{"compound": "2H-MoTe2", "space_group": "P63/mmc", "system": "Fe substituting for Mo, under +2% of biaxial strain in the (0001) plane, 1 in 8", "method": "vdW-DF-cx", "remark": "doubtful: it includes the strain energy of another functional's geometry", "energy of substitution [eV]": 1.7}
{"compound": "Al₅Ni₂", "space_group": "R3̄m, rhombohedral", "method": "MACE-MPA-0 (machine-learned potential)", "K_0 [GPa]": 98}